1. ordered SiTe0.5S0.5 (space group No. 11): r2SCAN+rVV10 bulk modulus 27 GPa
2. Al1 Cd1 Sb1 Te1 (space group No. 160): r2SCAN+rVV10 bulk modulus 49 GPa
3. Li2WO4-IV (space group C2/c): r²SCAN bulk modulus 79 GPa
4. O9 V4 (space group No. 62): r²SCAN bulk modulus 119 GPa